compound, symmetry, theory, remark, result
CdZn5O6, "P3m1, #156", r2SCAN, -, cell volume per atom 12.6 Å³/atom
W2CoCuAl4, "R-3m, #166", HSE06, doubtful: it includes the strain energy of another functional's geometry, formation enthalpy 0.15 eV atom⁻¹